With DFT-r2SCAN, we obtain for a (110) slab of MnNiAl₂ in P4/mmm, no. 123 (4.0 Å thick film) a work function Φ of 4.57 eV.

With DFT-PBEsol, we obtain for a (100) slab of D022 VPd₃ (3.8 Å thick film) a work function Φ of 4.97 eV.

With RPBE, we obtain for a (111) slab of antifluorite Be₂B (10.6 Å thick film) a work function Φ of 4.43 eV.

With DFT-PBE, we obtain for a (10-10) slab of Zr₂CN in R-3m, no. 166 (5.7 Å thick film) a work function Φ of 3.73 eV.

Calculations on a (010) slab of LaNiC₂ in Amm2, no. 38 (6.9 Å thick film) with DFT-PBE yield a work function Φ of 3.45 eV.

With DFT-PBE, we obtain for the (100) surface of W4Re in C2/m (6.5 Å film) a work function Φ of 4.48 eV.

With DFT-r2SCAN, we obtain for the (100) surface of CoNiGeSi in P21 (4.6 Å film) a work function Φ of 4.74 eV.

With PBE+D3(BJ), we obtain for a (11-20) slab of Sb₂InP₃ in P-6m2, no. 187 (9.2 Å thick film) a work function Φ of 4.37 eV.

With DFT-r2SCAN, we obtain for a 2D sheet of PbZrS₂F₂ in P4mm, no. 99 (2 ML) (remark: doubtful) a work function Φ of 7.05 eV.

With r2SCAN+rVV10, we obtain for a (110) slab of NaCl-type ScS (3.6 Å thick film) a work function Φ of 3.04 eV.

With vdW-DF-C09, we obtain for the (100) surface of CrTaO4 in Cmmm (12.9 Å film) a work function Φ of 4.96 eV.

Calculations on a (110) slab of IrCoCdSi in P4mm, no. 99 (6.0 Å thick film) with DFT-r2SCAN (remark: doubtful) yield a work function Φ of 4.60 eV.

With DFT-PBE, we obtain for a (010) slab of TaNb₂N₃ in Amm2, no. 38 (8.9 Å thick film) a work function Φ of 4.20 eV.

With DFT-PBEsol, we obtain for a (010) slab of TiTaAl₄ in Amm2, no. 38 (7.8 Å thick film) a work function Φ of 4.41 eV.

With DFT-PBE, we obtain for a (001)-oriented film of Sr₂AuC (thickness ~10 Å, Hg replacing the outermost Au atoms) a work function Φ of 2.81 eV.

With PBE+D3(BJ), we obtain for a 2D sheet of TaSSe in R3m, no. 160 (4 ML) (remark: doubtful) a work function Φ of 5.75 eV.

With DFT-r2SCAN, we obtain for a 2D sheet of InGaO₂ (remark: doubtful) a work function Φ of 4.53 eV.

With DFT-PBEsol, we obtain for the (100) surface of LiFeAs in P4/nmm (5.7 Å film) a work function Φ of 4.08 eV.

With DFT-r2SCAN, we obtain for a (010) slab of Pt2Mo-type VNi₂ (3.6 Å thick film) (remark: doubtful) a work function Φ of 4.70 eV.

With PBE+D3(BJ), we obtain for a (111) slab of B32 LiZn (7.1 Å thick film) a work function Φ of 2.91 eV.

Calculations on the (11-20) surface of HfNbW2C3 in R3m (7.9 Å film) with DFT-r2SCAN yield a work function Φ of 3.66 eV.

With DFT-PBE, we obtain for a (11-20) slab of RuMo in R-3m, no. 166 (8.3 Å thick film) a work function Φ of 4.20 eV.

With DFT-PBE, we obtain for a (001) slab of ZrTa₂C₃ in Immm, no. 71 (19.3 Å thick film) a work function Φ of 4.22 eV.

With WC, we obtain for phosphorus incorporated on the sulfur sublattice (P_{S}) (site 4 of 5) in a sheet of W₂MoS₅Se (1 in every 15 substituted) (remark: doubtful) a work function Φ of 5.87 eV.